DFT results

r²SCAN+rVV10 predicts that monoclinic (P21/c) ZrO2 with C on 1.56% of the anion sites and compensating vacancies on 1.56% of the O sites (stress-free, Zr32CO62 cell) has a mean Bader charge of Zr of 2.66 e, a mean Bader charge of O of -1.34 e and a mean Bader charge of C of -1.91 e.